When an O atom (bonded to 2 Ga and 2 Zn; 3.38 Å from the defect) at an O vacancy (charge 0; the missing O was bonded to 2 Ga and 2 Zn; nearest metals Ga at 1.6 Å, Ga at 1.7 Å, Zn at 2.6 Å, Zn at 2.8 Å and Zn at 3.3 Å) in amorphous Ga-Zn-O with Ga:Zn = 1:2 is calculated with LAK on r2SCAN geometries (remark: such values missed their lab check; a learned potential made the glass; includes a lasting rearrangement of the glass), the ¹⁷O quadrupolar coupling constant C_Q is -2.48 MHz.
We ran HSE06 hybrid DFT on the Zr_i defect in monoclinic zirconia (charge +3, spin 1/2, about C1 symmetry, nucleus: O with 4 Zr at 2.03 to 2.25 Å, 2.03 Å from the atom with the most spin) and found that its smallest-magnitude principal value of the ¹⁷O hyperfine tensor is 2.41 MHz, its oxygen-17 hyperfine interaction tensor eigenvalue with the middle absolute value is 2.74 MHz, its largest-magnitude principal value of the ¹⁷O hyperfine tensor is -9.12 MHz and its core contribution to the ¹⁷O Fermi contact term is 2.32 MHz.
When Co(acac)3 adsorbed on α-cristobalite SiO2(101) with 4.9 single silanols per nm² (associative (non-dissociative) adsorption at 0.61 nm⁻²) is calculated with ωB97M-V//r2SCAN+rVV10 (remark: the same calculation in r2SCAN+rVV10 missed its lab check), the electronic adsorption energy ΔE_ads, exothermic negative is -1.49 eV.
When the gas-phase addition MoOF4 + CH3OH → Mo(CH3O)(OH)F4 is calculated with transition-state theory with Eckart tunneling on ωB97M-V//ωB97X-D3(BJ) (ωB97X-V for some structures) (remark: not checked against measurements; may be far slower at low pressure), the log10 of the reaction efficiency k/k_coll at 100 °C in the high-pressure limit is -16.7, the log10 of the reaction efficiency k/k_coll at 200 °C in the high-pressure limit is -14.4, the log10 of the reaction efficiency k/k_coll at 300 °C in the high-pressure limit is -12.8 and the log10 of the reaction efficiency k/k_coll at 400 °C in the high-pressure limit is -11.6.
When a neutral B atom interacting with a neutral Pt atom in vacuum (most stable electronic state found, E = 0 for the dissociated atoms) is calculated with scalar-relativistic Hartree-Fock (remark: not checked against measurements; lacks spin-orbit coupling, which matters here), the potential energy of interaction with the atoms 0.8 Å apart is 118.6 eV, the potential energy of interaction with the atoms 0.9 Å apart is 68.13 eV, the potential energy of interaction with the atoms 1 Å apart is 38.70 eV, the potential energy of interaction with the atoms 1.1 Å apart is 21.37 eV, the potential energy of interaction with the atoms 1.2 Å apart is 11.01 eV and the potential energy of interaction with the atoms 1.3 Å apart is 4.810 eV.
We ran transition-state theory on optB88-vdW//r2SCAN+rVV10 on HfCl4 adsorbed on a full inhibitor layer of butanoic acid (bound by nPrCOOH → C4H7O2* + ½ H2; 6.3 per nm²), less one molecule per cell, on clean ruthenium (0001) surface (surface cell area 1.57 nm², p = 10 Pa) (remark: not checked against measurements; with estimated vibrations) and found that its log10 θ_mol,eq (fractional, non-reactive) at 250 °C is -9.0.
We ran PBE0-D3(BJ) on the gas-phase reaction ZrCp2Cl2 + HF → ZrCpFCl2 + CpH (remark: not checked against measurements) and found that its ΔH(298 K) of reaction is -12.6 kJ/mol and its ΔS(298 K, 1 bar) for the reaction is 54 J/(mol K).
When the Ir_Al defect in aluminum arsenide (atoms exchanged with reservoirs of the pure elements) is calculated with HSE06 hybrid DFT (remark: a hybrid suits this metal reservoir poorly; not checked against measurements), the defect formation energy with EF halfway between the VBM and CBM is 2.71 eV, the energetically most favorable charge state, Fermi level halfway between VBM and CBM is 0.00 e, the formation energy at the VBM for charge state +2 is 1.97 eV, the formation energy at the VBM for charge state +1 is 2.03 eV, the formation energy at the VBM for charge state 0 is 2.71 eV and the formation energy at the VBM for charge state -1 is 4.24 eV.
We ran HSE06 hybrid DFT on the Rh_Si defect in β-silicon nitride [P63/m, No. 176] (N↑ − N↓ equivalent to 1 μB at q = -2 and 0 μB at q = -3, higher-lying local minimum at q = -2) (remark: one charge is never the lowest (negative U); the spin is unsure; a lower electronic state was found; such energies were too low in their lab check) and found that its vertical defect-to-conduction-band transition energy, initial charge -3 is 3.10 eV, its vertical emission energy for radiative capture of a hole by the defect in charge state -3 is 2.67 eV and its vertical optical ionization energy, hole to the valence band, initial charge state -2 is 5.72 eV.
When the etch step (*Si)2SiF2 + HF(g) + NH3(g) → (*Si)SiF3 + *SiH + NH3(g) (HF breaking the Si-Si back bond, with NH3 as the proton's relay; once the site has reacted with 1 HF) on Si(111) with every top Si atom bearing a single H (simulation cell with a 1.15 nm² cross-section parallel to the surface) is calculated with transition-state theory on rev-vdW-DF2//r2SCAN+rVV10 (remark: r2SCAN+rVV10 missed its lab check on barriers), the common logarithm of the elementary-step rate constant in s⁻¹ at 25 °C, referenced to an intermediate is 2.3, the common logarithm of the elementary-step rate constant in s⁻¹ at 250 °C, referenced to an intermediate is 7.1 and the common logarithm of the elementary-step rate constant in s⁻¹ at 600 °C, referenced to an intermediate is 9.7.
When Mn at the Σ5 (210)[001] symmetric tilt grain boundary in bcc Mo (substituting for Mo 1.0 Å from the boundary plane, one solute atom per 0.89 nm²) is calculated with r2SCAN meta-GGA (remark: this method missed its lab check), the solute binding energy relative to a substitutional site in bulk Mo, negative if bound is -0.20 eV.
We ran CCSD(T)//ωB97X-D3(BJ) on gaseous RuMeF3 (name: trifluoro(methyl)ruthenium) (remark: not checked against measurements) and found that its anion vertical detachment energy is 3.93 eV.
When the Ru_i defect in anatase titanium dioxide is calculated with r2SCAN meta-GGA, the distance between Ru and its nearest neighbor O in the +6 charge state is 1.77 Å, the distance between Ru and its nearest neighbor O in the +3 charge state is 1.96 Å, the distance between Ru and its nearest neighbor O in the +2 charge state is 2.00 Å and the distance between Ru and its nearest neighbor O in the 0 charge state is 2.08 Å.
When a Si atom (bonded to 3 C and Cl) of intact adsorbed SiMe3Cl on bare non-crystalline InGaZnO4 (surface coverage 0.86 nm⁻²) is calculated with r2SCAN+rVV10 (remark: one small patch, and a learned potential made the glass; at best metastable, as a reacted form is lower), the silicon–carbon bond length is 1.85 Å, the silicon–chlorine bond length is 2.17 Å and the vertical offset Δz from the highest non-H atom of the pre-adsorption surface is 1.6 Å.
We ran HSE06 hybrid DFT on O vacancy with added H near the amorphous Al2O3/amorphous InGaZn4O7 interface (0.1 Å deep in a-Al2O3, measured from interface 1) (remark: one site in one model; the passivant doesn't stay bonded at the defect; its depth differs with its charge; this method missed its lab check) and found that its isotropic Zn-67 hyperfine coupling constant of the atom with the largest spin density, charge state +2 is 392.0 MHz.
When B on Ga's site next to interstitial F in wurtzite GaN [P63mc] (charge -1, atom: B with 1 F at 1.37 Å and 3 N at 1.63 Å, part of the defect) is calculated with r2SCAN meta-GGA, the ground-state q_Bader(B) is 2.26 e.
When the aqueous cleavage of the Ti-O bond of Ti(OH)3-OTi(OH)3 (a cluster model of TiO2) by H2O2 (keeping its O-O bond) (3 further explicit waters, etchant at 1 mol/L, a path on which the metal first binds the new group) is calculated with ωB97M-V/C-PCM//B3LYP-D4 (remark: this method missed its lab check; includes the metal's uptake of water; the metal may hold too few waters; forms with a further bridge, which can be much lower, were left out), the Gibbs free energy of association of the separated reactants into the reactant complex at 25 °C is 6.8 kJ/mol, the ΔG of TS1 for Ti-O bond formation at 25 °C with respect to the separate reactants is 15.4 kJ/mol, the relative Gibbs energy of intermediate 1 (bond intact, new group other than H2O on the metal center, 25 °C, separated reactants = 0) is 7.9 kJ/mol, the ΔG(separated reactants → TS2) at 25 °C with 2 H transfers in TS2 is 54.8 kJ/mol, the Gibbs free energy of the second intermediate (bond intact, new non-water ligand on the metal) relative to the separated reactants at 25 °C is -12.3 kJ/mol and the Gibbs free energy of TS3 (Ti–O bond formation with H transfer) relative to the separated reactants at 25 °C is 3.6 kJ/mol.
We ran LAK on r2SCAN geometries on hexagonal ZnO (P63mc) with H substituting for 6.25% of the O atoms (2.6×10²¹ cm⁻³) (ordered neutral dopants, r2SCAN lattice parameters of the pristine host, site symmetry 3m, spin-orbit coupling neglected) (remark: the same calculation in HSE06 missed its lab check; another form is close in energy, and other methods may prefer it) and found that its calculated Δ(EC − EV) of the pristine host with the same density n of jellium-compensated electrons is -0.026 eV, its increase in the absorption threshold energy on adding the same number of electrons to the undoped host in jellium is 1.948 eV, its electron optical effective mass (undoped host, same electron concentration, jellium background) is 0.579 m0 and its intraband plasma frequency of the pure host at equal electron doping with a homogeneous neutralizing background is 2.51 eV.
We ran transition-state theory on optB88-vdW//r2SCAN+rVV10 on the reaction O-H* + MoO2Cl2 → O-MoO2Cl* + HCl at a full inhibitor layer of butanethiol (bound by BuSH + OH* → C4H9S* + H2O; 3.3 per nm²) on amorphous HfO2 surface with an OH density of 6.7 nm⁻² (surface cell area 1.19 nm², p = 10 Pa) (remark: not checked against measurements; from a constrained structure, not a true saddle; one patch of a glass that a learned potential made; the top may be a constrained point on the way into the layer; with estimated vibrations) and found that its log10 of the rate constant from the adsorbed state in s⁻¹ at 400 °C is 5.7.
When zirconium nitride [Fm-3m, No. 225] is calculated with PBEsol on rescaled r2SCAN geometries (remark: not checked against measurements), the ballistic conductance per cross-sectional area of the bulk crystal for [011] transport at 300 K is 1.14 ×10¹⁵ S/m².
When the gas-phase dissociation ZrMeCl2⁺ → ZrMeCl⁺ + Cl is calculated with ωB97M-V//ωB97X-D3(BJ) (remark: not checked against measurements), the E_diss at 0 K is 4.71 eV.
When interstitial O in YAl3N4 [Cm] (an ordered alloy) is calculated with DD-RSH-CAM (remark: a lower state may be missing; this method missed its lab check), the (2−/0) defect level above the top of the valence band is 2.73 eV and the (2−/0) defect level below the bottom of the conduction band is 1.54 eV.
We ran HSE06 on r2SCAN+rVV10 geometries on polar orthorhombic (Pca21) ZrO2 with Y on 6.25% of the cation sites and compensating vacancies on 1.56% of the O sites (stress-free, one quasi-random Zr30Y2O63 cell, uniform polarization reversal through the tetragonal structure) (remark: not checked against measurements) and found that its switching barrier Eb is 30.5 meV per formula unit.
When Al(C2H5)F(ads) → AlF(ads) + C2H5(ads) on Al3Ta(110) with Al termination is calculated with harmonic transition-state theory on RPBE//rev-vdW-DF2 (remark: the saddle has no imaginary mode on a rigid slab; the saddle is mainly another motion than the bond's breaking), the log10(kf/s⁻¹) at 200 °C is 3.1, the log10(kf/s⁻¹) at 300 °C is 4.9, the log10(kf/s⁻¹) at 400 °C is 6.1 and the log10 kb (s⁻¹ per site, unit coverages) at 300 °C is 8.7.
We ran ωB97M-V//ωB97X-D3(BJ) on the gas-phase ion-pair dissociation e⁻ + Mo(CF3)Cl5 → Mo(CF3)Cl4⁺ (rearranged) + Cl⁻ + e⁻ (remark: not checked against measurements; far from the other functionals) and found that its thermochemical onset at 0 K is 5.89 eV.
We ran r2SCAN + transition-state theory with a kT/h prefactor on regular O site near the interface between amorphous In3GaZn2O8 and amorphous HfO2 on top of it (6.4 Å into the amorphous In3GaZn2O8 from interface 1, total charge +1, reaction: O-H → H on another O, sought towards the channel's middle) (remark: one path at one site in one model; may include a change elsewhere in the stack; not checked against measurements) and found that its order of magnitude, log10(k/s⁻¹), of the forward rate with zero-point vibrational energy correction at 125 °C is 10.7 and its order of magnitude, log10(k/s⁻¹), of the forward rate with zero-point vibrational energy correction at 400 °C is 11.8.
We ran optB88-vdW//rev-vdW-DF2 on *Sc(C2H5)Br2 + *H → *ScBr2 + *C2H6 on the mixed Al/Sc-terminated Al3Sc(111) surface (remark: the same calculation in rev-vdW-DF2 missed its lab check; the saddle is only one stage's, and another may be higher; DFT didn't follow the whole path) and found that its activation barrier from reactants adsorbed at infinite separation is 0.77 eV.
We ran B3LYP-D4/C-PCM on the second transition state in the aqueous cleavage of the Si-O bond of Si(OH)3-OSiH3 (a cluster model of SiO2) by HF2⁻ (2 further explicit waters, etchant at 1 mol/L, associative path; at this point: H transfer) and found that its Si-O bond distance (bond to the leaving group) is 1.905 Å and its unsigned wavenumber of the imaginary mode is 69 cm⁻¹.
We ran HSE06 hybrid DFT on a trivalent silicon defect bonded to three oxygen atoms near the boundary between nitrided SiO2 and (001) silicon (5.9 Å deep in a-SiO2, measured from interface 1) (remark: one site in one model; this method missed its lab check) and found that its ΔQ = (Σ mi ΔR_i²)^½ between charge states +1 and 0 is 2.9 amu^½ Å.
When the reaction Al(CH3CH(CH2)CH3)3* → Al(CH3CH(CH2)CH3)2* + CH3CH(CH2)CH3* on Al/Ir-terminated IrAl(110) is calculated with harmonic transition-state theory on r2SCAN+rVV10//rev-vdW-DF2 (remark: the same calculation in rev-vdW-DF2 missed its lab check on barriers; no saddle, as the path falls straight to the products), the log10(kf/s⁻¹) at 200 °C is 12.2, the log10(kf/s⁻¹) at 300 °C is 12.3, the log10(kf/s⁻¹) at 400 °C is 12.3, the log10 kb (s⁻¹ per site, unit coverages) at 300 °C is 2.1 and the log10 of the probability of reaction per surface impingement from the gas at 300 °C is 0.0.
When a perovskite BaTiO3 supercell of 8 formula units with 2 Ti replaced by Y and 1 O removed (lowest-energy configuration found, zero stress, space group P1, pseudocubic axes with a ≤ b ≤ c) is calculated with r2SCAN+rVV10 (remark: not checked against measurements), the lattice parameter a is 4.100 Å, the unit-cell edge length b is 4.102 Å, the lattice parameter c is 4.125 Å, the V_cell/Z is 69.37 Å3, the average M–X–M angle between connected octahedra is 170.0 degrees and the greatest deviation of any interaxial angle from 90° is 0.2 degrees.
When Mn on Al's site in wurtzite AlN [P63mc] (charge -1, 5 unpaired electrons, no free-carrier scattering, 1e20 defects/cm³) is calculated with HSE06 (partly with r2SCAN force constants) + T-matrix and Boltzmann transport (remark: the same calculation in r2SCAN missed its lab check on dopants that give free carriers; leaves out scattering by the defect's spin or reorientation), the average phonon-defect relaxation rate 1/τ at 2 THz, mass mismatch only is 0.14 ns⁻¹, the average phonon-defect relaxation rate 1/τ at 3 THz, mass mismatch only is 0.83 ns⁻¹, the average phonon-defect relaxation rate 1/τ at 4 THz, mass mismatch only is 3.5 ns⁻¹, the average phonon-defect relaxation rate 1/τ at 6 THz, mass mismatch only is 51 ns⁻¹, the average phonon-defect relaxation rate 1/τ at 8 THz, mass mismatch only is 51 ns⁻¹ and the average phonon-defect relaxation rate 1/τ at 12 THz, mass mismatch only is 40 ns⁻¹.